{"formula": "Li2CaO2", "sg": "P-3m1", "xc": "r2SCAN+U ΔSCF, scaled to measurement", "position of the lowest-energy 4f-5d absorption band of Eu(II) [eV]": 2.01, "spectral position of the Eu(II) 5d-4f emission [eV]": 1.63}